Compound	Symmetry	Case	Functional	Remark	Defect formation enthalpy ΔH_f [eV]
YPtBi	F-43m	neutral Bi interstitial, 24-atom cell, from the pure elements	r2SCAN+rVV10	doubtful	4.28
Na6PBi	P-6m2	neutral Na vacancy (11-fold site), 24-atom cell, from the pure elements	AM05	doubtful: it includes the strain energy of another functional's geometry	0.90
Sc₃In₂N₅	R3̄m	neutral Sc vacancy (site 1 of 2), 30-atom host supercell, chemical potentials taken from the elemental phases	LDA	doubtful: it includes the strain energy of another functional's geometry	9.56
GaBSb₂	R3m	neutral Sb vacancy (next to 3 B and 1 Ga), 28-atom host supercell, chemical potentials taken from the elemental phases	revPBE	doubtful: it includes the strain energy of another functional's geometry	-0.03
fluorite-type LuH2	Fm-3m	neutral H vacancy, 24-atom cell, Lu-rich	vdW-DF-C09	doubtful: it includes the strain energy of another functional's geometry	0.33
InGa₄P₅	Imm2	neutral In antisite on the Ga site (site 2 of 2), 30-atom host supercell, chemical potentials taken from the elemental phases	PBEsol+D3(BJ)	doubtful: it includes the strain energy of another functional's geometry	0.25
GeSc2Te4	I-4m2	neutral Sc vacancy (site 1 of 2), 35-atom cell, from the pure elements	r2SCAN	-	4.11
RuNiSi2	P21	neutral Ru vacancy, 32-atom cell, from the pure elements	LDA	-	2.17